DFT results

HfRhIr (Pnma) | r2SCAN | mass per unit volume 16.47 g/cc | formation energy with respect to competing phases 69 meV per atom | cohesive energy per atom 7.15 eV/atom | DOS(E_F) 0.63 per eV per atom
B18Cl24Lu8O27 (P3, trigonal) | r2SCAN+rVV10 | bulk elastic modulus 26 GPa